| Crystal | Space group | Method | Result |
|---|---|---|---|
| Pd3Se8 | R-3, #148 | r²SCAN | nearest neighbours (Se–Se) 2.34 Å; nearest neighbours (Pd–Se) 2.58 Å |
| Br2Cl4HfTl2 | C2/m, #12 | r2SCAN+rVV10 | nearest neighbours (Hf–Cl) 2.44 Å; nearest neighbours (Hf–Br) 2.62 Å; nearest neighbours (Tl–Br) 3.37 Å |
| CrI2O10Th | P2_12_12_1, #19 | r²SCAN | nearest neighbours (Cr–O) 1.62 Å; nearest neighbours (I–O) 1.80 Å; nearest neighbours (Th–O) 2.36 Å |
| Sn5Sr3Zn6 | Pmmn, #59 | r²SCAN | nearest neighbours (Zn–Zn) 2.61 Å; nearest neighbours (Zn–Sn) 2.69 Å; nearest neighbours (Sr–Sn) 3.38 Å |
| CoFeHfZr | F-43m, #216 | r²SCAN | nearest neighbours (Hf–Co) 2.75 Å; nearest neighbours (Zr–Fe) 2.75 Å |
| Co2La8Rh3 | C2/m, #12 | r²SCAN | nearest neighbours (La–Co) 2.63 Å; nearest neighbours (La–Rh) 2.78 Å |
| C10H12AgN5O3 | C2/c, #15 | r2SCAN+rVV10 | nearest neighbours (N–H) 1.01 Å; nearest neighbours (C–H) 1.08 Å; nearest neighbours (O–N) 1.25 Å; nearest neighbours (C–N) 1.35 Å; nearest neighbours (Ag–N) 2.12 Å |
| AgAlZn5 | C2/c, #15 | r²SCAN | nearest neighbours (Zn–Zn) 2.55 Å; nearest neighbours (Zn–Al) 2.57 Å; nearest neighbours (Ag–Zn) 2.60 Å |